Simulation summary

Compound  System  Theory  Remark  ΔE_ads relative to the clean surface (positive = weaker adsorption) [eV]
O* on Mo(110) with 6.8 pre-adsorbed O* per nm²  1.75 nm² cell  RPBE//rev-vdW-DF2  the same calculation in rev-vdW-DF2 missed its lab check on clean surfaces; the clean surface's cell may differ in width  0.43
O* on Ru(10-15) with 5.9 pre-adsorbed O* per nm²  1.69 nm² cell  optB88-vdW//rev-vdW-DF2  the same calculation in rev-vdW-DF2 missed its lab check on clean surfaces; the search may have missed a lower arrangement of the layer; the clean surface's cell may differ in width  0.77
Ir(EtCp)(chd) adsorbed on Ir(111) precovered with 7.4 O per nm²  1.61 nm² cell, chd: 1,3-cyclohexadiene  optB88-vdW//rev-vdW-DF2  the same calculation in rev-vdW-DF2 missed its lab check on clean surfaces; includes a transfer of charge that depends on the cell, and is probably overstated; an adsorbed state may be short-lived; it binds differently on the clean surface  -0.06